Simulation summary

Task: estimate the HSE06 at r²SCAN's lattice result for the H–F complex ($\mathrm{H_{i}}$–$\mathrm{F_{O}}$) in cubic scandia (space group Ia$\bar{3}$) (charge 0, C1 symmetry, local vibrational mode: the 2nd highest of 3).
Answer: harmonic vibrational frequency (80-site supercell, single k-point) 1299 cm^-1

Task: estimate the r²SCAN on HSE06 geometries result for the N–Al complex ($\mathrm{N_{O}}$–$\mathrm{Al_{Ge}}$) in hexagonal germania (charge +1, spin 1/2, about C1 symmetry, nucleus: Ge with 4 O at 1.71 to 1.77 Å, 4.21 Å from the atom with the most spin) (remark: the isotropic part lacks core polarization).
Answer: isotropic ⁷³Ge hyperfine constant -5.26 MHz and anisotropic ⁷³Ge hyperfine coupling constant b (A∥ = a + 2b) -0.41 MHz

Task: estimate the HSE result for the Ni–Bi complex ($\mathrm{Ni_{i}}$–$\mathrm{Bi_{Si}}$) in silicon (net spin 0 μB at charge +1 and 1 μB at charge 0) (remark: the pair isn't bound at some charges; such values missed their lab check).
Answer: Franck–Condon energy E$_{FC}$ in final charge state +1, from the ground-state geometry of initial charge state 0 0.02 eV, S (q = +1, from the q = 0 geometry) 0.82, effective phonon energy ħΩ in charge state +1, along the +1/0 configuration coordinate 27 meV, Franck–Condon energy E$_{FC}$ in final charge state 0, from the ground-state geometry of initial charge state +1 0.02 eV, S (q = 0, from the q = +1 geometry) 0.76 and effective phonon energy ħΩ in charge state 0, along the +1/0 configuration coordinate 24 meV

Task: estimate the rev-vdW-DF2 result for iodine-assisted abstraction HCOOH* + I* → HCOO* + HI* on Mo(321) precovered with 5.4 I per nm² (1.11 nm² cell) (remark: not checked against measurements; the layer rearranges into a higher form than its reference, and a lower one may exist).
Answer: reaction energy relative to isolated adsorbed species, without coadsorbate interactions 0.44 eV

Q: What does r²SCAN give for Ti diffusion by exchange with a vacancy in hexagonal tantalum mononitride (space group P$\bar{6}$2m) (on Ta's site, paired with a vacancy of Ta) (remark: not checked against measurements; activation energies built on it missed their lab check)?
A: The migration energy in the (001) plane is 3.84 eV, the upper limit on the migration energy for diffusion in all three dimensions is 4.03 eV and the peak energy of the highest impurity–vacancy exchange step, measured from the most strongly bound impurity–vacancy pair is 2.77 eV.

Task: estimate the HSE06 ΔSCF on r²SCAN+rVV10 geometries result for a Si atom (in C6H16NSi; bonded to 2 H and N, and to O of the surface) of reacted SiH3(NiPr2) (split into C6H16NSi (on O) and H (on Zn)) on hydroxylated wurtzite ZnO(0001), with 5.6 bridging OH per nm² (coverage 0.92 per nm²) (remark: its lab check passed, but had no case like this; the slab has an unscreened polarization field; the slab's own field lowers the top's lines by roughly 0.2 eV against the substrate's; other products may be lower).
Answer: Si 2p3/2 binding energy (referenced to the vacuum level of the adsorbate-free surface, calibrated to one measured line) 104.38 eV

Task: estimate the HSE result for an Ir interstitial defect ($\mathrm{Ir_{i}}$) in sapphire (aluminum oxide) (charge -2, spin 1/2, about C1 symmetry, nucleus: O with 3 Al at 1.81 to 1.92 Å and 1 Ir at 2.31 Å, part of the defect, 2.31 Å from the atom with the most spin) (remark: a lower, rearranged state exists).
Answer: smallest-magnitude principal value of the ¹⁷O hyperfine tensor -79.9 MHz, ¹⁷O A-tensor eigenvalue of intermediate magnitude -80.4 MHz, ¹⁷O A-tensor eigenvalue of largest magnitude -160 MHz and core correction A$_{1c}$ to the ¹⁷O Fermi-contact hyperfine coupling 20.7 MHz

Q: What does PBEsol on HSE06 geometries give for Ir substituting for Ti ($\mathrm{Ir_{Ti}}$) in tetragonal STO (space group I4/mcm) (charge +1, spin 1, about C1 symmetry, nucleus: Sr with 12 O at 2.64 to 2.87 Å, 3.4 Å from the atom with the most spin) (remark: some of the distortion may be the host's own)?
A: The atomic spin population (Voronoi partitioning) is 0.004 electrons.

Q: What does r²SCAN+rVV10 give for a loss peak (mostly the bend of NH bonded to two Si) in the infrared difference spectrum (after less before, reacting groups only, field normal to the surface, 20 cm-1 line width) of the step N-H* + MoF6 → N-MoF5* + HF on β-Si$_3$N$_4$(0001) with 6.0 NH$_2$/nm² and 6.0 NH/nm² (1.5 nm² cell) (remark: not checked against measurements; other bonds also changed, which the equation doesn't show; the product may have lower forms)?
A: The infrared (IR) absorption intensity lost per simulation cell, as for one line of the same height is 30 km/mol.

Q: What does optB88-vdW//rev-vdW-DF2 give for the reaction Ir(acac)(CO)2* → Ir(CH3C(O)CC(CH3)O)(CO)2* + H* on Ir(111) precovered with 15.5 Zn per nm² (1.61 nm² cell, acac: acetylacetonate) (remark: the same calculation in rev-vdW-DF2 missed its lab check on clean surfaces' barriers)?
A: The activation energy from the adsorbed reactant is 3.00 eV and the E$_{TS}$ − E(gas-phase reactant) is 1.91 eV.

Task: estimate the optB88-vdW//rev-vdW-DF2 result for TiF4 adsorbed on Al-terminated γ-TiAl(110) precovered with 8.8 CH3 per nm² (1.37 nm² cell) (remark: the same calculation in rev-vdW-DF2 missed its lab check on clean surfaces; the surface itself rearranges; the layer rearranges into a higher form than its reference, and a lower one may exist; the layer has a lower arrangement that the search missed; the search may have missed a lower arrangement of the layer; may include a further rebuilding of the surface; the layer is metastable).
Answer: E$_{ad}$ (negative = bound) -1.84 eV and adsorption energy difference from the bare surface (positive if weaker) 0.81 eV

Q: What does r²SCAN on r²SCAN+rVV10 geometries give for an F atom (bonded to Cl, and to Hf of the surface; F-Cl 1.85 Å, F-surface Hf 2.29 Å) of intact adsorbed ClF3 on clean ($\bar{1}$11) face of HfO$_2$ in the monoclinic phase (coverage 0.76 per nm²) (remark: at best metastable, as a reacted form is lower; less sure, as electrons probably drifted into a level that the hole pulls down)?
A: The Q$_{Bader}$ of F (final state, incl. core-hole charge) is 0.02 e and the extra electrons in the adsorbate's Bader volumes with the core hole relative to the ground state (overestimate of charge transfer) is 0.39.